Computed values

## bare InP(110), In atom (in C2H6In; bonded to 2 C, and to P and In of the surface) of reacted InMe3 (split into C2H6In (on In and P) and CH3 (on P)), coverage 0.68 per nm²
r2SCAN ΔSCF on r2SCAN+rVV10 geometries results
remark: not checked against measurements; other products may be lower
core-level In 3d5/2 binding-energy shift (relative to In bonded to 3 C in gaseous InMe3): -2.02 eV
initial-state part of the In 3d5/2 shift (relative to In bonded to 3 C in gaseous InMe3): 0.32 eV
final-state (screening) part of the In 3d5/2 shift (relative to In bonded to 3 C in gaseous InMe3): -2.34 eV